Simulation summary

PBEsol predicts that La2MgZnN in P4/mmm, No. 123 has a second-order elastic constant C33 of 109.0 GPa, a second-order elastic constant C44 of 48.01 GPa, a frequency of the highest optical mode at Γ in the computed cell of 530.5 cm-1, a Poisson's ratio νH in the Hill approximation of 0.251, a longitudinal sound speed in the polycrystalline material of 4.721 km/s and a speed of sound (shear waves, polycrystal) of 2.723 km/s. PBEsol predicts that KLi2Sb in R3m, No. 160 has a second-order elastic constant C33 of 32.53 GPa, a second-order elastic constant C44 of 2.40 GPa and a Poisson's ratio νH in the Hill approximation of 0.263. PBEsol predicts that Rh2Ga2Sn in P-3m1, No. 164 has a second-order elastic constant C33 of 269.5 GPa, a second-order elastic constant C44 of 21.14 GPa, a Poisson's ratio νH in the Hill approximation of 0.374, a longitudinal sound speed in the polycrystalline material of 4.551 km/s, a speed of sound (shear waves, polycrystal) of 2.043 km/s and a Debye temperature from elastic wave velocities of 267.9 K. PBEsol gives BaMgSbF in P4/nmm, No. 129 a second-order elastic constant C33 of 48.63 GPa, a second-order elastic constant C44 of 30.52 GPa, a Poisson's ratio νH in the Hill approximation of 0.252, a longitudinal sound speed in the polycrystalline material of 3.905 km/s, a speed of sound (shear waves, polycrystal) of 2.250 km/s and a Debye temperature from elastic wave velocities of 253.7 K. r2SCAN gives alpha-rhombohedral boron (P = 5 GPa) a second-order elastic constant C33 of 661.0 GPa, a second-order elastic constant C44 of 225.7 GPa, a Poisson's ratio νH in the Hill approximation of 0.143, a longitudinal sound speed in the polycrystalline material of 14.41 km/s, a speed of sound (shear waves, polycrystal) of 9.304 km/s and a Debye temperature from elastic wave velocities of 1584 K. Measurements on B (phase not stated) at ambient pressure find a Poisson's ratio of 0.21 (fiber), a longitudinal speed of sound of 14.2 km/s (ceramic, ultrasonic velocity), a transverse speed of sound of 9 km/s and a Debye temperature of 1220 K (calorimetric, Debye fit near T = 0.3 theta). HISS predicts that AgCuAsO4 in I-4, No. 82 (remark: doubtful: it relaxed to a cell whose proportions differ from the given one's by over 8%) has a second-order elastic constant C33 of 45.16 GPa, a second-order elastic constant C44 of 19.64 GPa, a maximum site-projected spin moment of 0.824 Bohr magnetons, a Poisson's ratio νH in the Hill approximation of 0.336, a longitudinal sound speed in the polycrystalline material of 4.253 km/s and a speed of sound (shear waves, polycrystal) of 2.116 km/s. PBEsol gives K2NaSbO4 in I-4, No. 82 a second-order elastic constant C33 of 23.63 GPa, a second-order elastic constant C44 of 12.61 GPa, a Poisson's ratio νH in the Hill approximation of 0.373, a longitudinal sound speed in the polycrystalline material of 3.399 km/s, a speed of sound (shear waves, polycrystal) of 1.532 km/s and a Debye temperature from elastic wave velocities of 195.2 K. HISS gives Ti2Ni2InSb in I-42d a second-order elastic constant C33 of 250.9 GPa, a second-order elastic constant C44 of 74.58 GPa, a Poisson's ratio νH in the Hill approximation of 0.277, a longitudinal sound speed in the polycrystalline material of 5.794 km/s, a speed of sound (shear waves, polycrystal) of 3.219 km/s and a Debye temperature from elastic wave velocities of 417.2 K.